DFT results

F⁻ attack on a NbO(OH)2-ONbO(OH)2 cluster representing Nb2O5 with Nb–O bond rupture in aqueous medium (3 additional explicit water molecules, 1 M etchant, pathway in which the metal first binds the incoming group) was studied in ωB97M-V/SMD//B3LYP-D4 (remark: this method missed its lab check; rough, as its top isn't a saddle; the metal has fewer neighbors than in many solids, so may react far more easily than its film; the metal may hold too few waters; ωB97M-V's barriers on metals are below measured ones; forms with a further bridge, which can be much lower, were left out), where its gas-phase electronic contribution to the activation free energy at 25 °C equals 104.4 kJ mol⁻¹, its continuum solvation contribution to ΔG‡ at 25 °C equals -60.8 kJ mol⁻¹, its ZPE contribution to ΔG‡ at 25 °C equals -2.3 kJ mol⁻¹, its thermal enthalpy part of the Gibbs energy barrier at 25 °C equals -2.5 kJ mol⁻¹ and its activation entropy term −TΔS‡ at 25 °C equals 4.2 kJ mol⁻¹.
the aqueous oxidation of the Si-C bond in Si(OH)F2-CH2SiH3, a cluster model of SiC or SiCO, by peracetic acid (3 additional explicit water molecules, 1 M etchant, stepwise oxidation) was studied in ωB97M-V/SMD//B3LYP-D4 (remark: this method missed its lab check; probably too high, as this functional overestimates saddles with a long O-O bond), where its gas-phase electronic contribution to the activation free energy at 25 °C equals 100.6 kJ mol⁻¹, its continuum solvation contribution to ΔG‡ at 25 °C equals -41.9 kJ mol⁻¹, its ZPE contribution to ΔG‡ at 25 °C equals 7.1 kJ mol⁻¹, its thermal enthalpy part of the Gibbs energy barrier at 25 °C equals -1.5 kJ mol⁻¹ and its activation entropy term −TΔS‡ at 25 °C equals 59.3 kJ mol⁻¹.
the aqueous reaction of HCl with HfF3-NHHf(OH)3 (a model cluster for the oxidised surface of hafnium nitride) that breaks the Hf–N bond (reactants plus 3 explicit H2O, preformed etchant complex conc. 1 M, incoming group attaches to the metal first) was studied in ωB97M-V/SMD//B3LYP-D4 (remark: this method missed its lab check; the metal has fewer neighbors than in many solids, so may react far more easily than its film; the metal may hold too few waters; ωB97M-V's barriers on metals are below measured ones; forms with a further bridge, which can be much lower, were left out), where its gas-phase electronic contribution to the activation free energy at 25 °C equals 66.1 kJ mol⁻¹, its continuum solvation contribution to ΔG‡ at 25 °C equals 7.7 kJ mol⁻¹, its ZPE contribution to ΔG‡ at 25 °C equals -6.3 kJ mol⁻¹, its thermal enthalpy part of the Gibbs energy barrier at 25 °C equals 0.5 kJ mol⁻¹ and its activation entropy term −TΔS‡ at 25 °C equals -1.5 kJ mol⁻¹.
Within ωB97M-V/SMD//B3LYP-D4, the aqueous cleavage of the Si-Si bond of SiH2(NH2)-SiH3 (a cluster model of silicon-rich nitride) by water (in neat water with 3 additional explicit waters, associative route) (remark: this method missed its lab check) is found to have a gas-phase electronic contribution to the activation free energy at 25 °C of 65.6 kJ mol⁻¹, a continuum solvation contribution to ΔG‡ at 25 °C of -36.2 kJ mol⁻¹, a ZPE contribution to ΔG‡ at 25 °C of -0.6 kJ mol⁻¹, a thermal enthalpy part of the Gibbs energy barrier at 25 °C of -1.9 kJ mol⁻¹ and an activation entropy term −TΔS‡ at 25 °C of 44.8 kJ mol⁻¹.